Simulation summary

Compound; Space group; Method; Remark; Result
strontium platinum oxide (SrPtO₃); Cmcm; HSE; doubtful; hole mass (harmonic mean over directions) 1.875 m_e
AlBN₂; P-4m2; LDA; doubtful; hole mass (harmonic mean over directions) 0.740 m_e
hafnium zirconium tin sulfide (HfZrSn₂S₈); C2/m; GGA-PBEsol; -; "hole mass (harmonic mean over directions) 0.337 m_e; shear modulus (Hill average) 24.67 GPa; Young's modulus (Hill average) 61.14 GPa; Poisson's ratio (Hill average) 0.239; longitudinal speed of sound in a polycrystal 3.958 km/s"
calcium palladium selenide (Ca₂PdSe); R-3m; GGA-PBEsol; doubtful; hole mass (harmonic mean over directions) 0.112 m_e
HgZn₇S₆Se₂; P3m1; r²SCAN; -; hole mass (harmonic mean over directions) 0.536 m_e
strontium gold nitride (Sr₂AuN); R-3m; HLE16; doubtful; hole mass (harmonic mean over directions) 2.820 m_e
barium strontium magnesium oxide (BaSr₂Mg₂O₅); C2/m; GGA-PBEsol; doubtful; hole mass (harmonic mean over directions) 0.916 m_e
RbK2TeH; P4/mmm; GGA-PBEsol; -; "hole mass (harmonic mean over directions) 0.799 m_e; shear modulus (Hill average) 11.81 GPa; Young's modulus (Hill average) 28.48 GPa; elastic constant C11 34.14 GPa; elastic constant C12 9.66 GPa"
cadmium magnesium zinc telluride (CdMgZnTe₃); Cc; GGA-PBEsol; -; "hole mass (harmonic mean over directions) 0.242 m_e; shear modulus (Hill average) 15.55 GPa; Young's modulus (Hill average) 41.52 GPa; highest zone-centre vibration of the computed cell 255.9 cm⁻¹; energy of mixing from CdZn2Te3 and CdMg2Te3 in the Cc structure 5.177 meV/atom; Poisson's ratio (Hill average) 0.335"
ZnAlAsS; R3m; mBEEF; doubtful: the cell isn't fully relaxed; hole mass (harmonic mean over directions) 0.321 m_e
CaMg2ZnBi2N6; P1; GGA-PBEsol; doubtful: the gap is so narrow that the bands may be inverted; hole mass (harmonic mean over directions) 0.869 m_e
Mo₂SSe₂Te; Pm; r²SCAN+D3(BJ); -; hole mass (harmonic mean over directions) 1.005 m_e
Ba₃O₂Te; P-3m1; GGA-PBEsol; -; "hole mass (harmonic mean over directions) 0.508 m_e; shear modulus (Hill average) 23.80 GPa; Young's modulus (Hill average) 62.36 GPa; elastic constant C11 79.46 GPa; elastic constant C12 46.00 GPa"
rubidium sodium arsenide (RbNa₂As); Fm-3m; GGA-PBEsol; -; "hole mass (harmonic mean over directions) 0.159 m_e; shear modulus (Hill average) 10.92 GPa; Young's modulus (Hill average) 28.03 GPa; elastic constant C11 39.10 GPa; elastic constant C12 12.77 GPa"
lead tin iodide (Pb₂SnI₆); R-3m; LDA; -; "hole mass (harmonic mean over directions) 1.288 m_e; shear modulus (Hill average) 8.41 GPa; Young's modulus (Hill average) 21.68 GPa; elastic constant C11 32.21 GPa; elastic constant C12 11.71 GPa"
barium calcium sulfide (Ba₃CaS₄); Cmmm; r²SCAN; -; hole mass (harmonic mean over directions) 0.596 m_e